Calculated properties

WC gives tetragonal PbZnSe₂ (P4/mmm, no. 123) an electronic density of states near the Fermi level (within about 0.2 eV) of 0.227 states/eV per atom and a mean Fermi velocity ⟨vF⟩ of 6.956 10⁵ m/s.
PET-OMat-S (machine-learned potential) predicts that orthorhombic Hf₆AlGaN₂ (Amm2, no. 38) (-0.8% uniaxial strain along [001]) has a V/N of 16.6 Å³/atom.
SevenNet-l3i5+D3(BJ) (machine-learned potential) gives triclinic C₂₀H₁₄N₂O₈ (P1̄, no. 2) (remark: without LO-TO splitting) a maximum zone-center phonon frequency (no LO-TO splitting) of 3138 cm^-1.
LDA gives beta-O (R-3m) (at 0.5 GPa) (remark: doubtful: the pseudopotential, basis or grid may have caused an error) a V/N of 14.1 Å³/atom.